Within rev-vdW-DF2, rhombohedral GeNS3 (R-3) (remark: doubtful) is found to have a density of states N(E) averaged over approximately EF ± 0.2 eV of 0.230 states/eV per atom.